First-principles data

compound, space group, system, theory, result, measured
CsZnCuSe2, "Cmme, No. 67", -, PBEsol, lowest optical phonon at the zone centre (negative if imaginary) -48.10 cm⁻¹; mean electronic relative permittivity 5.889; long-wavelength refractive index (mean over directions) 2.427, -
In3Al2P4Sb, Imm2, -0.8% uniaxial strain along [100], HSE06, volume 25.0 Å³/atom, -
La2SiO5, "I41/amd, No. 141", -, GW (G₀W₀@PBEsol), computed band gap 4.03 eV, "La2SiO5 (P21/c): optical gap 4.94 eV (undoped, indirect Tauc plot, diffuse reflectance)"
W3Si4, I4/mmm, -, PET-OMat-S (machine-learned potential), formation energy -0.30 eV/atom, -